Task: estimate the r²SCAN+rVV10 result for Rb5CuO2Te (space group P4/mmm, no. 123) (temp. 300 K).
Answer: lattice thermal conductivity κ_L of an individual 100 nm crystallite along the a axis 0.87 W/(m K), κ_L along b in a single 100 nm grain 0.87 W/(m K) and grain-interior phonon thermal conductivity parallel to c at 100 nm grain size 0.70 W/(m K)

Task: estimate the DFT-r2SCAN result for PtGeS (space group Pca21) (at 600 K).
Answer: lattice thermal conductivity κ_L of an individual 100 nm crystallite along the a axis 6.4 W/(m K), κ_L along b in a single 100 nm grain 5.1 W/(m K) and grain-interior phonon thermal conductivity parallel to c at 100 nm grain size 7.1 W/(m K)

Task: estimate the DFT-r2SCAN result for Y2CuP2O (space group C2/m, no. 12) (temp. 300 K).
Answer: lattice thermal conductivity κ_L of an individual 100 nm crystallite along the a axis 2.0 W/(m K), κ_L along b in a single 100 nm grain 3.2 W/(m K) and grain-interior phonon thermal conductivity parallel to c at 100 nm grain size 2.0 W/(m K)

Q: What does DFT-r2SCAN give for Ba2CuScO4 (space group P4/mmm, no. 123) (temp. 300 K)?
A: The lattice thermal conductivity κ_L of an individual 100 nm crystallite along the a axis is 3.3 W/(m K), the κ_L along b in a single 100 nm grain is 3.3 W/(m K) and the grain-interior phonon thermal conductivity parallel to c at 100 nm grain size is 2.8 W/(m K).

Q: What does r²SCAN+U give for CrF3 (space group R-3c) (at 300 K)?
A: The lattice thermal conductivity κ_L of an individual 100 nm crystallite along the a axis is 11 W/(m K), the κ_L along b in a single 100 nm grain is 11 W/(m K) and the grain-interior phonon thermal conductivity parallel to c at 100 nm grain size is 17 W/(m K).

Task: estimate the DFT-r2SCAN result for LiCaAlN2 (space group P21/c) (at 300 K).
Answer: lattice thermal conductivity κ_L of an individual 100 nm crystallite along the a axis 5.9 W/(m K), κ_L along b in a single 100 nm grain 6.1 W/(m K) and grain-interior phonon thermal conductivity parallel to c at 100 nm grain size 6.5 W/(m K)

Task: estimate the DFT-r2SCAN result for HfSi2O6 (space group C2/c) (at 600 K).
Answer: lattice thermal conductivity κ_L of an individual 100 nm crystallite along the a axis 3.2 W/(m K), κ_L along b in a single 100 nm grain 3.2 W/(m K) and grain-interior phonon thermal conductivity parallel to c at 100 nm grain size 5.7 W/(m K)

Q: What does r²SCAN+rVV10 give for CuBe2GaTe4 (space group I-42m) (at 600 K)?
A: The lattice thermal conductivity κ_L of an individual 100 nm crystallite along the a axis is 5.5 W/(m K), the κ_L along b in a single 100 nm grain is 5.5 W/(m K) and the grain-interior phonon thermal conductivity parallel to c at 100 nm grain size is 4.0 W/(m K).

Q: What does r²SCAN+rVV10 give for RbYTe2 (space group P6_3/mmc, no. 194) (temp. 600 K)?
A: The lattice thermal conductivity κ_L of an individual 100 nm crystallite along the a axis is 1.2 W/(m K), the κ_L along b in a single 100 nm grain is 1.2 W/(m K) and the grain-interior phonon thermal conductivity parallel to c at 100 nm grain size is 0.85 W/(m K).

Task: estimate the r²SCAN+rVV10 result for Mg2HgCdSe4 (space group I-42m, no. 121) (temp. 300 K).
Answer: lattice thermal conductivity κ_L of an individual 100 nm crystallite along the a axis 1.6 W/(m K), κ_L along b in a single 100 nm grain 1.6 W/(m K) and grain-interior phonon thermal conductivity parallel to c at 100 nm grain size 0.73 W/(m K)

Task: estimate the DFT-r2SCAN result for Ce4O4S3 (space group Pbam, no. 55) (temp. 600 K).
Answer: lattice thermal conductivity κ_L of an individual 100 nm crystallite along the a axis 0.90 W/(m K), κ_L along b in a single 100 nm grain 0.72 W/(m K) and grain-interior phonon thermal conductivity parallel to c at 100 nm grain size 1.3 W/(m K)

Task: estimate the DFT-r2SCAN result for NaY3SiS7 (space group P6_3, no. 173) (temp. 300 K).
Answer: lattice thermal conductivity κ_L of an individual 100 nm crystallite along the a axis 1.4 W/(m K), κ_L along b in a single 100 nm grain 1.4 W/(m K) and grain-interior phonon thermal conductivity parallel to c at 100 nm grain size 1.9 W/(m K)

Q: What does DFT-r2SCAN give for Sn3O4 (space group P4_2/mbc, no. 135) (temp. 600 K)?
A: The lattice thermal conductivity κ_L of an individual 100 nm crystallite along the a axis is 1.8 W/(m K), the κ_L along b in a single 100 nm grain is 1.8 W/(m K) and the grain-interior phonon thermal conductivity parallel to c at 100 nm grain size is 3.4 W/(m K).

Q: What does DFT-r2SCAN give for SrAs2O6 (space group P-31m, no. 162) (temp. 600 K)?
A: The lattice thermal conductivity κ_L of an individual 100 nm crystallite along the a axis is 6.6 W/(m K), the κ_L along b in a single 100 nm grain is 6.6 W/(m K) and the grain-interior phonon thermal conductivity parallel to c at 100 nm grain size is 2.4 W/(m K).

Task: estimate the r²SCAN+U result for NiGa2TeO6 (space group C2/c, no. 15) (temp. 300 K).
Answer: lattice thermal conductivity κ_L of an individual 100 nm crystallite along the a axis 3.9 W/(m K), κ_L along b in a single 100 nm grain 3.8 W/(m K) and grain-interior phonon thermal conductivity parallel to c at 100 nm grain size 6.6 W/(m K)

Q: What does DFT-r2SCAN give for Sr6GaRu2O12 (space group C2/m) (at 600 K) (remark: metallic, and in good metals electrons carry most of the heat; the lattice part leaves out scattering by electrons, so may be too high)?
A: The lattice thermal conductivity κ_L of an individual 100 nm crystallite along the a axis is 1.7 W/(m K), the κ_L along b in a single 100 nm grain is 1.8 W/(m K) and the grain-interior phonon thermal conductivity parallel to c at 100 nm grain size is 1.6 W/(m K).

Q: What does DFT-r2SCAN give for InGaF6 (space group R-3) (at 600 K)?
A: The lattice thermal conductivity κ_L of an individual 100 nm crystallite along the a axis is 2.5 W/(m K), the κ_L along b in a single 100 nm grain is 2.5 W/(m K) and the grain-interior phonon thermal conductivity parallel to c at 100 nm grain size is 3.2 W/(m K).

Task: estimate the r²SCAN+rVV10 result for AuAlSe2 (space group Ibam, no. 72) (temp. 300 K).
Answer: lattice thermal conductivity κ_L of an individual 100 nm crystallite along the a axis 2.4 W/(m K), κ_L along b in a single 100 nm grain 0.68 W/(m K) and grain-interior phonon thermal conductivity parallel to c at 100 nm grain size 4.7 W/(m K)

Q: What does r²SCAN+rVV10 give for Ba2ScAlS5 (space group Cmc2_1, no. 36) (temp. 300 K)?
A: The lattice thermal conductivity κ_L of an individual 100 nm crystallite along the a axis is 3.5 W/(m K), the κ_L along b in a single 100 nm grain is 0.85 W/(m K) and the grain-interior phonon thermal conductivity parallel to c at 100 nm grain size is 1.2 W/(m K).

Task: estimate the r²SCAN+rVV10 result for Mg2Cd3Se5 (space group I-4m2) (at 300 K).
Answer: lattice thermal conductivity κ_L of an individual 100 nm crystallite along the a axis 3.1 W/(m K), κ_L along b in a single 100 nm grain 3.1 W/(m K) and grain-interior phonon thermal conductivity parallel to c at 100 nm grain size 1.5 W/(m K)

Task: estimate the DFT-r2SCAN result for paraelectric Sn2P2S6 (temp. 300 K).
Answer: lattice thermal conductivity κ_L of an individual 100 nm crystallite along the a axis 0.59 W/(m K), κ_L along b in a single 100 nm grain 0.34 W/(m K) and grain-interior phonon thermal conductivity parallel to c at 100 nm grain size 0.47 W/(m K)

Q: What does DFT-r2SCAN give for BaCu2O3 (space group Cmmm, no. 65) (temp. 600 K)?
A: The lattice thermal conductivity κ_L of an individual 100 nm crystallite along the a axis is 3.5 W/(m K), the κ_L along b in a single 100 nm grain is 2.7 W/(m K) and the grain-interior phonon thermal conductivity parallel to c at 100 nm grain size is 1.3 W/(m K).

Task: estimate the DFT-r2SCAN result for CuPdTeO6 (space group C2/c, no. 15) (temp. 300 K).
Answer: lattice thermal conductivity κ_L of an individual 100 nm crystallite along the a axis 8.1 W/(m K), κ_L along b in a single 100 nm grain 8.5 W/(m K) and grain-interior phonon thermal conductivity parallel to c at 100 nm grain size 4.0 W/(m K)

Task: estimate the r²SCAN+rVV10 result for Ba2MnSe3 (space group Pnma, no. 62) (temp. 300 K).
Answer: lattice thermal conductivity κ_L of an individual 100 nm crystallite along the a axis 1.2 W/(m K), κ_L along b in a single 100 nm grain 2.1 W/(m K) and grain-interior phonon thermal conductivity parallel to c at 100 nm grain size 1.0 W/(m K)

Q: What does DFT-r2SCAN give for PdAs2 (space group C2/c, no. 15) (temp. 300 K)?
A: The lattice thermal conductivity κ_L of an individual 100 nm crystallite along the a axis is 6.6 W/(m K), the κ_L along b in a single 100 nm grain is 12 W/(m K) and the grain-interior phonon thermal conductivity parallel to c at 100 nm grain size is 14 W/(m K).

Task: estimate the DFT-r2SCAN result for Li2Ba2US5 (space group C2/m, no. 12) (temp. 600 K).
Answer: lattice thermal conductivity κ_L of an individual 100 nm crystallite along the a axis 0.86 W/(m K), κ_L along b in a single 100 nm grain 1.6 W/(m K) and grain-interior phonon thermal conductivity parallel to c at 100 nm grain size 0.66 W/(m K)

Task: estimate the DFT-r2SCAN result for Ca2CuZn2P3 (space group P6_3/mmc, no. 194) (temp. 300 K).
Answer: lattice thermal conductivity κ_L of an individual 100 nm crystallite along the a axis 4.5 W/(m K), κ_L along b in a single 100 nm grain 4.5 W/(m K) and grain-interior phonon thermal conductivity parallel to c at 100 nm grain size 1.8 W/(m K)

Q: What does DFT-r2SCAN give for Pb2MgWO6 (space group Pnma, no. 62) (temp. 300 K)?
A: The lattice thermal conductivity κ_L of an individual 100 nm crystallite along the a axis is 0.87 W/(m K), the κ_L along b in a single 100 nm grain is 1.4 W/(m K) and the grain-interior phonon thermal conductivity parallel to c at 100 nm grain size is 1.1 W/(m K).

Task: estimate the r²SCAN+rVV10 result for BaInAlTe4 (space group P4/nbm, no. 125) (temp. 600 K).
Answer: lattice thermal conductivity κ_L of an individual 100 nm crystallite along the a axis 0.62 W/(m K), κ_L along b in a single 100 nm grain 0.62 W/(m K) and grain-interior phonon thermal conductivity parallel to c at 100 nm grain size 0.83 W/(m K)

Task: estimate the r²SCAN+U result for CoSb2O4 (space group P4_2/m, no. 84) (temp. 600 K).
Answer: lattice thermal conductivity κ_L of an individual 100 nm crystallite along the a axis 1.2 W/(m K), κ_L along b in a single 100 nm grain 1.2 W/(m K) and grain-interior phonon thermal conductivity parallel to c at 100 nm grain size 1.5 W/(m K)

Task: estimate the r²SCAN+rVV10 result for Ba2VSe4 (space group P2_1/m, no. 11) (temp. 300 K).
Answer: lattice thermal conductivity κ_L of an individual 100 nm crystallite along the a axis 0.75 W/(m K), κ_L along b in a single 100 nm grain 0.95 W/(m K) and grain-interior phonon thermal conductivity parallel to c at 100 nm grain size 0.89 W/(m K)

Q: What does DFT-r2SCAN give for VN (space group I4_1md, no. 109) (temp. 300 K)?
A: The lattice thermal conductivity κ_L of an individual 100 nm crystallite along the a axis is 69 W/(m K), the κ_L along b in a single 100 nm grain is 69 W/(m K) and the grain-interior phonon thermal conductivity parallel to c at 100 nm grain size is 44 W/(m K).